Calculated properties

* PdSn5 (Fmmm), Co substituting for Pd, 1 in 4: BEEF-vdW electronic density of states near the Fermi level (within about 0.4 eV) 0.513 states/eV per atom
* tetragonal PdNiGe (#129), substitutional Au impurity at the Pd site, doped with 12.5% gold: vdW-DF-cx electronic density of states near the Fermi level (within about 0.4 eV) 0.314 states/eV per atom
* cubic Ni6BSn2 (#225), neutral antisite B on the Ni sublattice, calculated in a cell of 36 atoms: DFT-PBEsol electronic density of states near the Fermi level (within about 0.4 eV) 0.571 states/eV per atom
* trigonal SrHfB2C2 (#164): DFT (LDA) electronic density of states near the Fermi level (within about 0.4 eV) 0.186 states/eV per atom
* tetragonal AgCo3CuAl3 (#99): EV93 electronic density of states near the Fermi level (within about 0.4 eV) 0.678 states/eV per atom, near-E_F spin polarization -54.35 %, largest single-site spin moment (m_max) 1.745 μ_B
* 211 MAX phase Ta2AlC: WC electronic density of states near the Fermi level (within about 0.4 eV) 0.325 states/eV per atom
* monoclinic Hf5SnSb2 (#15), substitutional Al impurity at the Sn site, sublattice concentration 1/4: DFT-PBEsol electronic density of states near the Fermi level (within about 0.4 eV) 0.680 states/eV per atom
* orthorhombic WPt5 (#65), neutral Pt vacancy (site 2 of 3), calculated in a cell of 36 atoms: r²SCAN+SOC electronic density of states near the Fermi level (within about 0.4 eV) 0.781 states/eV per atom
* Nb2TiC3 (C2/m), O substituting for C (site 1 of 2), 1 in 18: DFT-r2SCAN electronic density of states near the Fermi level (within about 0.4 eV) 0.303 states/eV per atom
* tetragonal Ba4Zn4N (#139): DFT-HSE06 electronic density of states near the Fermi level (within about 0.4 eV) 0.623 states/eV per atom
* rhombohedral CaLa2Ir (#160), substitutional Sr impurity at the La site (site 1 of 2), sublattice concentration 1/14: LAK electronic density of states near the Fermi level (within about 0.4 eV) 0.895 states/eV per atom
* rhombohedral KReBr6 (#148), substitutional Mn impurity at the Re site, sublattice concentration 1/4: r²SCAN+SOC (remark: doubtful: the average over energy may be far from the value at the Fermi level itself, and can even change the other way) electronic density of states near the Fermi level (within about 0.4 eV) 0.546 states/eV per atom
* orthorhombic Y5Co2Pt (#69), substitutional Ni impurity at the Co site, sublattice concentration 1/8: optPBE-vdW electronic density of states near the Fermi level (within about 0.4 eV) 0.953 states/eV per atom
* tetragonal ZrNi2Ge3 (#139), substitutional As impurity at the Ge site (5-fold site), sublattice concentration 1/12: DFT-r2SCAN electronic density of states near the Fermi level (within about 0.4 eV) 0.369 states/eV per atom
* orthorhombic Sc2Pt5Ge (#55), substitutional Au impurity at the Pt site (site 2 of 3), doped with 10% gold: optB88-vdW electronic density of states near the Fermi level (within about 0.4 eV) 0.472 states/eV per atom
* orthorhombic Co5B2Si (#69), substitutional Pt impurity at the Co site (3-fold site), sublattice concentration 1/20: DFT-r2SCAN electronic density of states near the Fermi level (within about 0.4 eV) 0.487 states/eV per atom, near-E_F spin polarization -28.16 %, net spin magnetisation per cell 21.59 μ_B, largest single-site spin moment (m_max) 1.346 μ_B
* trigonal Zr6FeBi2 (#157), neutral antisite Zr on the Bi sublattice, calculated in a cell of 27 atoms: DFT (LDA) electronic density of states near the Fermi level (within about 0.4 eV) 1.079 states/eV per atom
* ZrTiAs2Te2 (Imm2): DFT-PBEsol electronic density of states near the Fermi level (within about 0.4 eV) 0.207 states/eV per atom
* Pt4Cu3Al3 (P3m1), neutral Pt vacancy (next to 4 Al and 4 Cu), 30-atom cell: DFT-PBEsol electronic density of states near the Fermi level (within about 0.4 eV) 0.373 states/eV per atom
* hexagonal Y6AlTe2 (#189): r²SCAN+SOC electronic density of states near the Fermi level (within about 0.4 eV) 1.200 states/eV per atom
* monoclinic RuNi4Si10 (#12), substitutional Pt impurity at the Ni site (site 2 of 2), sublattice concentration 1/12: DFT-HSE06 electronic density of states near the Fermi level (within about 0.4 eV) 0.187 states/eV per atom
* hexagonal LaCoNi (#187), neutral antisite Co on the Ni sublattice, calculated in a cell of 24 atoms: DFT-PBEsol electronic density of states near the Fermi level (within about 0.4 eV) 1.083 states/eV per atom, near-E_F spin polarization -10.25 %, net spin magnetisation per cell 1.798 μ_B, largest single-site spin moment (m_max) 0.998 μ_B
* VRuFePt (Pmmm), neutral V vacancy, 32-atom cell: DFT-PBEsol (remark: doubtful) electronic density of states near the Fermi level (within about 0.4 eV) 1.009 states/eV per atom, near-E_F spin polarization -17.35 %, net spin magnetisation per cell 13.56 μ_B, largest single-site spin moment (m_max) 2.110 μ_B
* tetragonal W2IrPt (#123): DFT-HSE06 electronic density of states near the Fermi level (within about 0.4 eV) 0.491 states/eV per atom